Computed values

[DFT-r2SCAN] K1 Na1 O4 Ru1 in Pna2_1, No. 33: mass loss as O2 in the first decomposition step = 2.5 %